Q: What does r2SCAN+D3(BJ) give for ordered W0.25Mo0.75S1.5Te0.5 in Imm2 (+3% equibiaxial strain in (010))?
A: The cell length a is 3.348 angstrom, the cell parameter along the b axis is 26.08 angstrom, the length of lattice vector c is 5.765 angstrom, the density ρ is 6.065 g cm⁻³, the mean nearest-neighbour distance is 2.473 angstrom and the shortest Te nearest-neighbour distance is 2.712 angstrom.

Q: What does LDA give for Ni in I4/mmm?
A: The cell length a is 2.865 angstrom, the length of lattice vector c is 2.469 angstrom, the density ρ is 9.618 g cm⁻³, the mean nearest-neighbour distance is 2.372 angstrom, the shortest Ni nearest-neighbour distance is 2.372 angstrom and the maximum distance from Ni to its first-shell neighbors is 2.469 angstrom.
Measurements on Ni (cubic, Fm-3m) find a density of 8.9 g/cm³ (293 K).

Task: estimate the PBE result for VRh2As12 in C2/c.
Answer: cell length a 18.03 angstrom, cell parameter along the b axis 6.164 angstrom, length of lattice vector c 11.47 angstrom and β (conventional cell) 116.5 °

Q: What does PBE+U give for ordered Ba0.25Sr0.75CrO3 in P1?
A: The cell length a is 5.508 angstrom, the cell parameter along the b axis is 5.508 angstrom and the length of lattice vector c is 7.846 angstrom.

Q: What does r²SCAN give for LaAlO3 (lanthanum aluminum oxide) in I4/mcm?
A: The cell length a is 5.349 angstrom, the length of lattice vector c is 7.603 angstrom, the density ρ is 6.532 g cm⁻³, the mean nearest-neighbour distance is 2.030 angstrom, the shortest Al nearest-neighbour distance is 1.901 angstrom and the maximum distance from Al to its first-shell neighbors is 1.901 angstrom.
Measurements on LaAlO3 (perovskite, R-3c) find a density of 6.532 g/cm³ (from unit-cell volume).

Q: What does PBE give for intermetallic Tb4CoGa12 in Im-3m?
A: The cell length a is 8.598 angstrom.

Task: estimate the rev-vdW-DF2 result for TaMoSe4 (tantalum molybdenum selenide) in P-6m2 (uniaxial [11-20] strain of +1.6%).
Answer: cell length a 3.378 angstrom, length of lattice vector c 12.94 angstrom, density ρ 7.621 g cm⁻³, mean nearest-neighbour distance 2.566 angstrom, shortest Se nearest-neighbour distance 2.547 angstrom and maximum distance from Se to its first-shell neighbors 2.597 angstrom

Task: estimate the PBE result for wurtzite MgTe in P6_3mc.
Answer: cell length a 4.608 angstrom, length of lattice vector c 7.501 angstrom, density ρ 3.658 g cm⁻³, mean nearest-neighbour distance 2.817 angstrom and shortest Mg nearest-neighbor distance 2.817 angstrom
In the lab, it shows a = 4.52, c = 7.33 Å (wurtzite) and a density of 3.85 g/cm³ (wurtzite).